crystal  case  method  remark  Arrhenius activation energy of molecular desorption at 250 °C [eV]  log10(k$_{des}$/s⁻¹) for molecular desorption at 150 °C  log10(k$_{des}$/s⁻¹) for molecular desorption at 250 °C  log10(k$_{des}$/s⁻¹) for molecular desorption at 350 °C
a-HfO$_{2}$ (6.7 OH/nm²)  methoxo(methyl)bis(methylcyclopentadienyl)hafnium adsorbed on a full inhibitor layer of ethanol (bound by EtOH + OH* → C2H5O* + H2O; 5.9 per nm²), less one molecule per cell,, 1.19 nm² supercell  transition-state theory on optB88-vdW//r2SCAN+rVV10  not checked against measurements; one patch of a glass that a learned potential made; with estimated vibrations  1.12  5.4  8.0  9.7